Computed values

crystal  space group  case  theory  remark  result
alpha-aluminium oxide  R-3c, No. 167  carbon-on-oxygen substitution adjacent to a carbon-on-oxygen substitution (C_O–C_O), lowest formation energy configuration for each q  HSE06  the supercell may bias an open shell's anisotropy; not checked against measurements  transition level above the valence band top at a hydrostatic volume change of -1.5% (+2/+1) 3.558 eV; transition level above the valence band top at a hydrostatic volume change of +1.5% (+2/+1) 3.618 eV; transition level above the valence band top at -2% biaxial strain in the (001) plane (+2/+1) 3.426 eV; transition level above the valence band top at -1% strain under uniaxial stress along [100] in the most favourable orientation (+2/+1) 3.562 eV; transition level above the valence band top at +1% strain under uniaxial stress along [100] in the most favourable orientation (+2/+1) 3.599 eV
polar orthorhombic hafnium dioxide  Pca21, No. 29  yttrium-on-hafnium substitution adjacent to an yttrium-on-hafnium substitution (Y_Hf–Y_Hf), lowest formation energy configuration for each q  HSE06  the pair may not be bound; its two charges lie on unlike sites or axes; not checked against measurements  transition level above the valence band top at a hydrostatic volume change of -1.5% (0/-2) 0.791 eV; transition level above the valence band top at a hydrostatic volume change of +1.5% (0/-2) 0.859 eV; transition level above the valence band top at -2% biaxial strain in the (001) plane (0/-2) 0.760 eV; transition level above the valence band top at +2% biaxial strain in the (001) plane (0/-2) 0.881 eV; transition level above the valence band top at -1% strain under uniaxial stress along [100] (0/-2) 0.811 eV; transition level above the valence band top at +1% strain under uniaxial stress along [100] (0/-2) 0.837 eV
cubic diamond (carbon)  -  substitutional platinum atom (Pt_C), lowest formation energy configuration for each q  HSE06  the spin is unsure  transition level above the valence band top at a hydrostatic volume change of -1.5% (0/-1) 3.845 eV; transition level above the valence band top at a hydrostatic volume change of +1.5% (0/-1) 3.770 eV; transition level above the valence band top at -2% biaxial strain in the (001) plane in the most favourable orientation (0/-1) 3.983 eV; transition level above the valence band top at +2% biaxial strain in the (001) plane in the most favourable orientation (0/-1) 3.755 eV; transition level above the valence band top at -1% strain under uniaxial stress along [110] in the most favourable orientation (0/-1) 3.881 eV; transition level above the valence band top at +1% strain under uniaxial stress along [110] in the most favourable orientation (0/-1) 3.971 eV
diamond cubic elemental silicon  Fd-3m, No. 227  substitutional gold atom adjacent to a substitutional boron atom (Au_Si–B_Si), lowest formation energy configuration for each q  HSE06  the spin is unsure; the pair may not be bound  transition level above the valence band top at a hydrostatic volume change of -1.5% (0/-1) 0.641 eV; transition level above the valence band top at a hydrostatic volume change of +1.5% (0/-1) 0.601 eV; transition level above the valence band top at +2% biaxial strain in the (001) plane in the most favourable orientation (0/-1) 0.578 eV; transition level above the valence band top at -1% strain under uniaxial stress along [110] in the most favourable orientation (0/-1) 0.632 eV; transition level above the valence band top at +1% strain under uniaxial stress along [110] in the most favourable orientation (0/-1) 0.635 eV
4H-carborundum  -  oxygen-on-carbon substitution adjacent to a scandium-on-silicon substitution (O_C–Sc_Si), lowest formation energy configuration for each q  HSE06  not checked against measurements  transition level above the valence band top at a hydrostatic volume change of -1.5% (+1/0) 2.566 eV; transition level above the valence band top at a hydrostatic volume change of +1.5% (+1/0) 2.411 eV; transition level above the valence band top at +2% biaxial strain in the (001) plane (+1/0) 2.230 eV; transition level above the valence band top at -1% strain under uniaxial stress along [100] in the most favourable orientation (+1/0) 2.435 eV; transition level above the valence band top at +1% strain under uniaxial stress along [100] in the most favourable orientation (+1/0) 2.375 eV
beta-trisilicon tetranitride  -  hafnium-on-silicon substitution adjacent to the oxygen interstitial (Hf_Si–O_i), lowest formation energy configuration for each q  HSE06  not checked against measurements  transition level above the valence band top at a hydrostatic volume change of -1.5% (0/-2) 2.328 eV; transition level above the valence band top at a hydrostatic volume change of +1.5% (0/-2) 2.314 eV; transition level above the valence band top at +2% biaxial strain in the (001) plane (0/-2) 2.221 eV; transition level above the valence band top at -1% strain under uniaxial stress along [100] in the most favourable orientation (0/-2) 2.293 eV; transition level above the valence band top at +1% strain under uniaxial stress along [100] in the most favourable orientation (0/-2) 2.271 eV
wurtzite AlN  P63mc  Mg on Al's site next to Mg on Al's site, in its lowest form at each charge  HSE06  not checked against measurements  transition level above the valence band top at a hydrostatic volume change of -1.5% (0/-1) 0.484 eV; transition level above the valence band top at a hydrostatic volume change of +1.5% (0/-1) 0.506 eV; transition level above the valence band top at -2% biaxial strain in the (001) plane (0/-1) 0.528 eV; transition level above the valence band top at +2% biaxial strain in the (001) plane (0/-1) 0.454 eV; transition level above the valence band top at -1% strain under uniaxial stress along [100] in the most favourable orientation (0/-1) 0.505 eV; transition level above the valence band top at +1% strain under uniaxial stress along [100] in the most favourable orientation (0/-1) 0.487 eV
wurtzite GaN  P63mc  Cd on Ga's site next to F on N's site, in its lowest form at each charge  HSE06  not checked against measurements  transition level above the valence band top at a hydrostatic volume change of -1.5% (+1/-1) 3.089 eV; transition level above the valence band top at a hydrostatic volume change of +1.5% (+1/-1) 3.089 eV; transition level above the valence band top at -2% biaxial strain in the (001) plane (+1/-1) 2.884 eV; transition level above the valence band top at -1% strain under uniaxial stress along [100] in the most favourable orientation (+1/-1) 3.016 eV; transition level above the valence band top at +1% strain under uniaxial stress along [100] in the most favourable orientation (+1/-1) 3.081 eV
zinc blende gallium(III) antimonide  F-43m, No. 216  gallium antisite on the antimony site (Ga_Sb), lowest formation energy configuration for each q  HSE06  the spin is unsure; it may have changed its form; not checked against measurements  transition level above the valence band top at a hydrostatic volume change of -1.5% (0/-1) 0.024 eV; transition level above the valence band top at -2% biaxial strain in the (001) plane in the most favourable orientation (0/-1) 0.014 eV; transition level above the valence band top at -1% strain under uniaxial stress along [110] in the most favourable orientation (0/-1) 0.012 eV
ordered Hf0.5Zr0.5O2  Pc, No. 7  nitrogen-on-oxygen substitution adjacent to a strontium-on-hafnium substitution (N_O–Sr_Hf), ordered alloy, lowest-energy configuration for each charge state  HSE06  the supercell may bias an open shell's anisotropy; not checked against measurements  transition level above the valence band top at a hydrostatic volume change of -1.5% (+2/+1) 1.530 eV; transition level above the valence band top at a hydrostatic volume change of +1.5% (+2/+1) 1.672 eV; transition level above the valence band top at -2% biaxial strain in the (001) plane (+2/+1) 1.407 eV; transition level above the valence band top at +2% biaxial strain in the (001) plane (+2/+1) 1.807 eV; transition level above the valence band top at -1% strain under uniaxial stress along [100] (+2/+1) 1.513 eV; transition level above the valence band top at +1% strain under uniaxial stress along [100] (+2/+1) 1.671 eV
low quartz (silicon dioxide)  -  sulfur-on-oxygen substitution adjacent to interstitial oxygen (S_O–O_i), lowest formation energy configuration for each q  HSE06  the supercell may bias an open shell's anisotropy; not checked against measurements  transition level above the valence band top at a hydrostatic volume change of -1.5% (+1/0) 2.372 eV; transition level above the valence band top at a hydrostatic volume change of +1.5% (+1/0) 2.336 eV; transition level above the valence band top at -2% biaxial strain in the (001) plane (+1/0) 2.343 eV; transition level above the valence band top at +2% biaxial strain in the (001) plane (+1/0) 2.344 eV; transition level above the valence band top at -1% strain under uniaxial stress along [100] in the most favourable orientation (+1/0) 2.381 eV; transition level above the valence band top at +1% strain under uniaxial stress along [100] in the most favourable orientation (+1/0) 2.385 eV